Computed values

When a free-standing (111) film of 5 cation layers cut from polar orthorhombic (Pca21) ZrO2 (polar axis c, with 2 × (O replaced by NH) on each face per 46 Å² cell) is calculated with r2SCAN+rVV10 (remark: not checked against measurements; sensitive to the arrangement of H), the vacuum level on the side the polarization points toward minus that on the opposite side is -1.26 eV.